Simulation summary

As on Ga's site next to a vacancy of Ga in zinc-blende GaAs (space group F-43m) (charge 0, spin 1/2, about C1 symmetry, nucleus: As with 4 As at 2.48 Å, part of the defect, 4.67 Å from the atom with the most spin) was studied in HSE06 (remark: probably depends on the cell's size; rough, as it's sensitive to the k-mesh; the isotropic part lacks core polarization; in a test radical the isotropic part was over 25% off the all-electron value), where its isotropic hyperfine coupling to arsenic-75 equals -9.51 MHz and its ⁷⁵As anisotropic hyperfine constant b (A∥ = a + 2b) equals 0.28 MHz.